Computed values

An O vacancy with added Cl (charge +1; 0.1 Å into the amorphous SiO2 from the interface; nearest its centre are Cl at 0.0 Å, Hf at 2.5 Å and Zr at 2.5 Å) in a stack of amorphous SiO2 with an orthorhombic Hf0.5Zr0.5O2(100) overlayer was studied in PBEsol on HSE06 geometries (remark: atoms' shifts narrowly missed their lab check; one small model of the interface; the alloy is an ordered stand-in), where its defect-induced Hf 4f core-level binding-energy shift without final-state effects, for an individual atom 2.5 Å from the defect centre equals 0.04 eV, its defect-induced Zr 3d core-level binding-energy shift without final-state effects, for an individual atom 2.5 Å from the defect centre equals 0.09 eV, its defect-induced O 1s core-level binding-energy shift without final-state effects, for an individual atom 2.6 Å from the defect centre equals 0.16 eV, its defect-induced O 1s core-level binding-energy shift without final-state effects, for an individual atom 2.7 Å from the defect centre equals 0.16 eV, its defect-induced O 1s core-level binding-energy shift without final-state effects, for an individual atom 2.8 Å from the defect centre equals -0.13 eV and its defect-induced Si 2p core-level binding-energy shift without final-state effects, for an individual atom 2.9 Å from the defect centre equals 0.45 eV.